According to DFT-PBE, BaCu2O2 [I41/amd] has a lowest optical phonon at the zone centre (negative if imaginary) of 52.33 cm⁻¹, a mean electronic relative permittivity of 5.855 and a long-wavelength refractive index (mean over directions) of 2.420.

According to SevenNet-0 (machine-learned potential), RuPdNi$_2$Si$_4$ [No. 6] has a lowest optical phonon at the zone centre (negative if imaginary) of 89.93 cm⁻¹.

According to DFT-PBE, KSrCO3F [P-6m2] (+1% biaxial strain in the (11-20) plane) has a lowest optical phonon at the zone centre (negative if imaginary) of 65.07 cm⁻¹, a mean electronic relative permittivity of 2.295 and a long-wavelength refractive index (mean over directions) of 1.515.

At the PBE+D3(BJ) level, BiTeCl [P63mc] shows a lowest optical phonon at the zone centre (negative if imaginary) of 21.38 cm⁻¹.